Computed values

PBEsol run on In2AlP2As in Imm2, on the lattice of In2GaP2As finished: hole eff. mass (directional harmonic avg.) = 0.171 m_0
PBE run on Pb3Hf2SnO9 in P4/mmm finished: hole eff. mass (directional harmonic avg.) = 1.738 m_0
rev-vdW-DF2 run on GaAlO3 (gallium aluminum oxide) in Cm, No. 8, uniaxial strain ∥ [001]: +3%, transverse dimensions constant finished: hole eff. mass (directional harmonic avg.) = 3.551 m_0
PBEsol run on KLaSn2O6 (potassium lanthanum tin oxide) in P4/mmm, No. 123, [001] axis strained uniaxially by +3% finished: hole eff. mass (directional harmonic avg.) = 1.790 m_0, E_strain = 8.373 meV atom⁻¹, uniaxial stress (+ tensile, − compressive) = 6.603 GPa
PBE run on Ba2ZrPbO6 in Fm-3m, -0.75% biaxial strain in the (111) plane finished: hole eff. mass (directional harmonic avg.) = 1.250 m_0
r2SCAN run on PbCd5S3Se3 in Cm, No. 8 (remark: doubtful) finished: hole eff. mass (directional harmonic avg.) = 0.852 m_0
PBE+D3(BJ) run on Mg2CdCaSe4 (magnesium cadmium calcium selenide) in Cm, No. 8 (remark: doubtful) finished: hole eff. mass (directional harmonic avg.) = 1.523 m_0
PBEsol run on CdZn4S5 (cadmium zinc sulfide) in I-4m2, No. 119 finished: hole eff. mass (directional harmonic avg.) = 0.336 m_0